Simulation summary

[rev-vdW-DF2] Ru(0001) with adsorbed cyclo-CH(O)CH2CH2CHCHCH (remark: this method missed its lab check): formation energy E_f with respect to gaseous H2O, CH4 and H2 = 4.29 eV
[r2SCAN+rVV10] bare Ir(111) surface, C atom (bonded to H and 2 C, and to Ir of the surface; C-C 1.50 to 1.52 Å, C-surface Ir 2.10 Å; one of 2 alike) of intact adsorbed RuCp2, coverage 0.98 per nm² (remark: partly dissociated, with a bond stretched by over 18%; at best metastable, as a reacted form is lower): internuclear distance of the carbon-hydrogen bond = 1.10 Å, height above the topmost non-hydrogen atom of the adsorbate-free surface = 2.1 Å
[HSE06-D3(BJ)//r2SCAN+rVV10] OH-terminated amorphous Al2O3 (7.2 OH nm⁻²), reaction [C4H10O3P]* + Mo(PhEt)2 → [C4H10O3P]Mo(PhEt)* + PhEt (Mo(PhEt)2 = bis(ethylbenzene)molybdenum) at a full inhibitor layer of butylphosphonic acid (bound by BuPO3H2 + OH* → PC4H10O3* + H2O; 5.4 per nm²), 1.11 nm² cell (remark: not checked against measurements; from a constrained structure, not a true saddle; one patch of a glass that a learned potential made; the constraint may raise the top; the reference layer relaxed to a lower form; the slab has a lower form): transition-state energy relative to the separated reactants = 3.29 eV
[LC-ωPBE-D3(BJ)/SMD//B3LYP-D4 with no outer waters] aqueous conversion of [Pb(C6H5O7)(H2O)2]⁻ (roughly square pyramidal, singlet, ligand bound by 1 alcohol OH and 2 carboxyl O, protonated at coordinated alcohol O) to [Pb(C6H5O7)]⁻ (trigonal pyramidal, singlet, ligand bound by 1 alcohol OH and 2 carboxyl O, protonated at coordinated alcohol O), balanced by liquid water; ligand, in any protonation state: citrate (remark: not checked against measurements): ΔG⦵ at 25 °C = -14.1 kJ/mol
[DFT-r2SCAN] hexagonal lanthanum sesquioxide (P-3m1, #164), substitutional tin on the lanthanum site paired with a lanthanum vacancy defect, in the lowest form on its migration path (remark: a rival form or path lies close; depends on the cell's size; not checked against measurements): ΔV_rel (q = -2, EF = EV) = -0.7 Å³, relaxation volume at charge -2, Fermi level at the bottom of the conduction band = -1.3 Å³
[DFT-HSE06] interstitial H in amorphous In-Ga-Zn oxide (In:Ga:Zn = 10:1:1), 177-atom sample no. 4 (remark: a learned potential made the glass; not checked against measurements; the RPA puts such levels lower in energy): +1/-1 charge-state transition level measured downward from the CBM (each charge at its preferred site, non-hydride configurations excluded at -1) = -1.15 eV, CTL (+1/-1) depth from the CBM, most stable site at each charge = -0.94 eV
[HSE06 on r2SCAN geometries] amorphous In-Ga-Zn oxide (In:Ga:Zn = 1:3:2), O atom (bonded to 1 In, 1 Ga and 1 Zn; 3.01 Å from the defect) at an O vacancy (charge 0; the missing O was bonded to 2 Ga and 1 Zn; nearest metals Ga at 1.6 Å, Ga at 1.7 Å, Zn at 1.8 Å, Ga at 3.7 Å and Zn at 3.9 Å) (remark: such values missed their lab check; a learned potential made the glass): C_Q(¹⁷O) = 5.47 MHz
[DD-r2SCAN] monoclinic HfO2 (P21/c), Os on Hf's site, net spin 2 μB at charge 0 and 1 μB at charge -1 (remark: such values missed their lab check): relaxation energy in charge state 0, from the equilibrium geometry of charge state -1 = 0.89 eV, S (q = 0, from the q = -1 geometry) = 17, ħΩ (charge 0, 0/-1 configuration coordinate) = 46 meV, relaxation energy in charge state -1, from the equilibrium geometry of charge state 0 = 0.90 eV, S (q = -1, from the q = 0 geometry) = 17, ħΩ (charge -1, 0/-1 configuration coordinate) = 45 meV
[DFT-r2SCAN] interstitial hydrogen close to the interface between Al2O3 and GaN(0001), 1.3 Å into the GaN from interface 1, the Ga face, (0001), of GaN against Al2O3, bonded to 1 N at charge +1, bonded to 1 Ga at charge -1 (remark: one site in one model; one charge is only metastable; the H stays a proton, with its electrons on the stack's own atoms; the same calculation in HSE06 missed its lab check): Fermi level position above the GaN VBM where the stable charge state changes between +1 and 0 = 2.38 eV
[DFT-r2SCAN] layered hexagonal AlN co-doped with 12.5 cat% Ca and 12.5 cat% Ti, held flat, stress-free, one quasi-random Al36Ca6Ti6N48 cell (remark: not checked against measurements): energy referenced to the wurtzite polymorph = 176.1 meV per formula unit
[RPBE-D3//r2SCAN+rVV10] SiH3(NMe2) adsorbed on bare α-MoO3(010), coverage 0.77 per nm², reacted: its Si on 2 O, rearranged, and in the adsorbate 1 Si-H bond opened and 1 N-H bond formed (remark: not checked against measurements; electrons probably enter the slab's conduction band, so it's sensitive to the cell and method; other products may be lower): E_ads for reactive adsorption from the gas phase (negative if exothermic) = -2.25 eV
[DD-PBE0] substitutional fluorine impurity (F_O) in an amorphous oxide of In and Ga in the atomic ratio 1:5, at an O site originally bonded to Ga at 1.85 Å, Ga at 1.86 Å, In at 2.18 Å (remark: a learned potential made the glass; not checked against measurements; one site in one model): O vacancy filling energy relative to ½F2 (q = 0 empty, q = +1 filled, EF at the CBM, negative if exothermic) = -3.49 eV, O vacancy filling energy relative to ½F2 (q = +2 empty, q = +1 filled, EF at the CBM, negative if exothermic) = -6.26 eV
[transition-state theory on HSE06-D3(BJ)//r2SCAN+rVV10] 4H-SiC(000-1), otherwise H-terminated, reaction C2H5* → H* + C2H4(g) (β-hydride elimination; the group's β H atom goes to the C atom that bore the alkyl) at two neighbouring top atoms (C-C2H5 and C-H), 0.98 nm² cell (remark: not checked against measurements; a lower path may exist): decadic logarithm of the kinetic constant for passing over the barrier, k in s⁻¹, at 1100 °C = 0.1, decadic logarithm of the kinetic constant for passing over the barrier, k in s⁻¹, at 1350 °C = 2.4, decadic logarithm of the kinetic constant for passing over the barrier, k in s⁻¹, at 1600 °C = 4.1
[DD-PBE0 + transition-state theory with r2SCAN prefactors] V_O in a-In2O3, 180-atom sample no. 1 (remark: a learned potential made the glass; not checked against measurements; corrected for the glass's own relaxation; a lower path may be missing): log10 D (cm²/s) at 100 °C, q = +2 = -13.2, log10 D (cm²/s) at 200 °C, q = +2 = -10.7, log10 D (cm²/s) at 300 °C, q = +2 = -9.1, log10 D (cm²/s) at 400 °C, q = +2 = -8.1
[PBE0-D3(BJ)] gas-phase reaction Al(NMe2)(OiPr)2 → Al(OiPr)2 + NMe2: d(Al-N) to the leaving ligand in the reactant = 1.765 Å, overall Wiberg-Mayer bond order between the leaving ligand and the rest of the complex = 0.86, relaxed force constant of the dissociating bond = 397 N/m, Bader fragment charge of the leaving ligand before dissociation = -0.80 e, non-ZPE-corrected dissociation energy to fragments in their unrelaxed geometries = 380 kJ/mol
[transition-state theory on r2SCAN+rVV10] hydroxylated monoclinic ZrO2(-111), with 4.5 bridging OH per nm², reaction MoCl5 → MoCl4* + Cl* at a full inhibitor layer of (dimethylamino)trimethylsilane (bound by SiMe3(NMe2) + H* → SiC3H9* + C2H7N; 3.0 per nm²), 1.33 nm² cell, gas at 10 Pa (remark: not checked against measurements; from a constrained structure, not a true saddle; the top may be a constrained point on the way into the layer; with estimated vibrations): base-10 logarithm of the Arrhenius A factor for reaction from the adsorbed precursor state in s⁻¹ at 400 °C = 12.0, log10(k/s⁻¹) from the adsorbed state at 400 °C = 4.9
[optB88-vdW//rev-vdW-DF2] CH2CC(ads) → CHCC(ads) + H(ads) on Ni-terminated δ-Ni2Si(100) (axes b < a < c) (remark: not checked against measurements): ΔE_rxn (species adsorbed separately) = 0.48 eV
[r2SCAN+rVV10] Si0.5Ge0.5(100)-(2×1), with one F on each dimer atom, etch step H(g) → H (on the site's neighbour Si), with the surface's Ge-Si parted (the first reaction of H• near the Si-Si back bond of (*GeF)(*Si)2SiF), at a site with one Si that starts bonded to Si at 2.35, Ge at 2.40, Ge at 2.40 and Ge at 2.40 Å, 1.22 nm² cell (remark: not checked against measurements; one random arrangement of the alloy): reaction energy ΔEr (product relative to isolated reactants) = -1.25 eV
[PBEsol + Boltzmann transport with a constant mean free path] AuIn2 (Fm-3m), r2SCAN structure (remark: the same calculation in r2SCAN missed its lab check): nH(295 K) from the magnitude of the mean Hall coefficient = 18.8 ×10²² cm⁻³, Hall mobility at 295 K normalized to a 1 nm mean free path = 0.294 cm²/(V s)
[PBEsol ΔSCF on r2SCAN+rVV10 geometries] AlN(0001) with NH2 (θ = 3/4) and NH3 (θ = 1/4) coadsorbed on separate top-layer Al atoms, surface Al atom (bonded to 4 N; 1.8 Å below the surface's top heavy atom; one of 12 alike) (remark: its lab check passed, but had no case like this; the slab has an unscreened polarization field; the slab's own field lowers the top's lines by roughly 0.55 eV against the substrate's): Al 2p3/2 BE shift from the substrate signal = -0.35 eV
[PBEsol ΔSCF on r2SCAN+rVV10 geometries] bare Mo(110) surface, C atom (in C6H5S; bonded to H and 2 C, and to 2 Mo of the surface) of reacted PhSH (split into C6H5S (on Mo) and H (on Mo)), coverage 0.89 per nm² (remark: its lab check passed, but had no case like this; other products may be lower): C 1s core-level binding energy relative to EF (calibrated against one experimental peak) = 284.65 eV
[B3LYP-D4/C-PCM with 12 explicit outer waters] [Hf(C2H4NO2)(OH)3(H2O)2] in aqueous solution, pentagonal bipyramidal, singlet, ligand bound by 1 O on N and 1 carbonyl O, protonated at amide N; ligand, in any protonation state: acetohydroxamate: mean bond length from Hf to the ligand's O on N = 2.184 Å, mean bond length from Hf to the ligand's carbonyl O = 2.278 Å, mean Hf–O(hydroxido) bond length = 2.096 Å, d_avg(Hf–OH₂) = 2.268 Å, number of solute–outer water hydrogen bonds with the solute as donor = 5, total number of HBs accepted from the outer solvating waters = 8
[DFT-PBEsol] polar orthorhombic (Pca21) ZrO2 with Gd on 6.25% of the cation sites and compensating vacancies on 1.56% of the O sites, (001) film at -3% biaxial strain, one quasi-random Zr30Gd2O63 cell, single domain, axis 1 the long one and 3 along the polarization as counted from fluorite (remark: not checked against measurements; functionals disagree widely): effective piezoelectric coefficient d33,f of a clamped film along the film normal = 0.74 pm/V
[HSE06 on r2SCAN geometries] amorphous In-Ga oxide (In:Ga = 2:1), O atom (bonded to 1 In and 2 Ga at 1.83 to 2.13 Å), defect-free, quenched sample 1 (remark: such values missed their lab check; a learned potential made the glass): C_Q(¹⁷O) = 6.07 MHz